Computed values

| Compound | Case | Functional | Remark | Final-state energy relative to the isolated neutral dangling bond and gas-phase H2 [eV] |
|---|---|---|---|---|
| C adatom on the hollow site with a dangling bond and three Si back-bonds, near the SiO2 interface on polar 4H-SiC faces (model 3) | 0.5 Å into the amorphous SiO2 from interface 1, the Si face, (0001), of 4H-SiC against SiO2, total charge 0, reaction: C• + H2 → C-H + H | RPBE | one path at one site in one model; the products have a lower arrangement; the same calculation in HSE06 missed its lab check | 0.47 |
| SiO2 on (001)-oriented Si | Si dangling bond (backed by three Si, a centre of the Pb family) near the interface, 0.9 Å into the Si from interface 1, total charge 0, reaction: Si• + H2 → Si-H + H | RPBE | one path at one site in one model; the released atom ends up bonded, not free; the products have a lower arrangement; the same calculation in HSE06 missed its lab check | 0.65 |